Task: estimate the mTASK result for LiYI4 (P2/m) (remark: doubtful).
Answer: conduction-band effective mass 0.92 m_0

Task: estimate the r²SCAN result for the Sc₂Ni₆Si (100) surface (C2/m, no. 12) (8.3 Å film).
Answer: E_vac − EF 4.00 eV